Calculated properties

Calculations on calcium niobium oxynitride (Pmc2₁) with r2SCAN's bands and phonons, by Fröhlich's formula yield a Fröhlich coupling constant α of the more strongly coupled carrier (r2SCAN phonons) of 2.9.